h-magnesium monoxide; PBEsol; lowest optical phonon at the zone centre (negative if imaginary) 290.5 cm⁻¹; mean lattice thermal conductivity at 300 K 74.86 W/(m K); lattice thermal conductivity across the c axis at 300 K 53.34 W/(m K); lattice thermal conductivity along the c axis at 300 K 117.9 W/(m K); mean lattice thermal conductivity at 300 K with a single isotope of each element 80.71 W/(m K) [experimental value: MgO (Fm-3m): thermal conductivity = 34.3 W/(m K) (ceramic, 293 K, 3-7% porosity), thermal conductivity = 36 W/(m K) (approximate value), thermal conductivity = 42 W/(m K) (298 K)]
Na₂LiRhH₆ (space group P3̄m1), biaxial ε∥ = +1.6%, (0001) plane; AM05; lowest optical phonon at the zone centre (negative if imaginary) 108.1 cm⁻¹
Lu₂Hf₂O₅Se₂ (space group I4/mmm); MACE-MPA-0 (machine-learned potential); lowest optical phonon at the zone centre (negative if imaginary) 44.14 cm⁻¹
CoBiS₄ (space group C2/m); rVV10; lowest optical phonon at the zone centre (negative if imaginary) 85.07 cm⁻¹
VReS3Se (space group P3m1), on the lattice of WReS3Se; rVV10 (remark: doubtful: the cells may be in different spin or electronic states, so their differences needn't come from the stated change); lowest optical phonon at the zone centre (negative if imaginary) 23.00 cm⁻¹
AlB2-type chromium diboride (space group P6/mmm), biaxial ε∥ = +1.5%, (112̄0) plane; PBEsol; lowest optical phonon at the zone centre (negative if imaginary) 399.1 cm⁻¹
MoTi₂Al (space group Fm3̄m); r2SCAN; lowest optical phonon at the zone centre (negative if imaginary) 177.3 cm⁻¹
Cs₂Sn₂PSb (space group P3m1); SOGGA11; lowest optical phonon at the zone centre (negative if imaginary) 23.05 cm⁻¹
BaBiSbO₆ (space group P312); MACE-MPA-0 (machine-learned potential); lowest optical phonon at the zone centre (negative if imaginary) 78.64 cm⁻¹
CdTl4Sb4Te (space group R3m), on the lattice of CdTl4Sb4Se; PET-MAD-S 1.6 (machine-learned potential); lowest optical phonon at the zone centre (negative if imaginary) 17.43 cm⁻¹
Pd₅In₂Cu (space group I4/mmm); PBEsol; lowest optical phonon at the zone centre (negative if imaginary) 55.59 cm⁻¹; resistivity from phonons at 300 K (in the basal plane) 10.96 μΩ cm; resistivity from phonons at 300 K (along c) 7.703 μΩ cm; electron-phonon coupling constant λ 0.151; electrons' mean free path at 300 K 17.86 nm
Sc₃Pt₂Sn₃ (space group P6̄2m); PET-OMat-S (machine-learned potential); lowest optical phonon at the zone centre (negative if imaginary) 76.18 cm⁻¹